Computed values

tetragonal Sn₄Pt₃RhLa₂ (P4̄m2), at 6 GPa
functional: v2-sregTM
density of states within about 0.2 eV of the Fermi energy: 0.625 states/eV per atom